Simulation summary

C10H12MnN6O2Se2 (P21/c) was studied in r2SCAN+rVV10, where its electron effective mass equals 8.70 mₑ.